| Compound | Space group | System | Theory | Remark | Result |
|---|---|---|---|---|---|
| BaFePtP2 | #22 | - | r2SCAN | - | DOS within ~0.4 eV of E_F 0.557 states/eV per atom; maximum local spin moment 2.407 Bohr magnetons |
| Ga4Al4Se7S | #156 | +4.5% (0001) biaxial strain | mBEEF | - | calculated VBM–CBM gap 0.61 eV |
| K2Ag2TiSe4 | #21 | - | HSE06 | - | calculated direct band gap 2.476 eV; median optical transition energy 5.872 eV |
| CS2 | Cmce | at 1 GPa | PBEsol+D3 | - | hole conductivity effective mass (directional harmonic mean) 1.190 m0 |
| CdCuAs | I41md | - | HSE06 | doubtful: it includes the strain energy of another functional's geometry | formation enthalpy 0.07 eV per atom |
| Ag2SiTe3 | #8 | [100]–[010] shear strain: +4.5% | LDA | - | calculated VBM–CBM gap 0.00 eV |
| HfPtSe4 | P1 | - | MACE-MPA-0+D3(BJ) (machine-learned potential) | - | arithmetic mean of the Voigt and Reuss shear moduli 17.03 GPa; Hill-averaged Young's modulus 44.52 GPa; frequency of the highest optical mode at Γ in the computed cell 226.1 1/cm; ΔE relative to the C2/m configuration 51.55 meV atom⁻¹; ν_VRH 0.307 |
| RhCu4Al5 | #12 | +1.5% (010) biaxial strain | HSE06 | - | volume 14.4 Å³ per atom |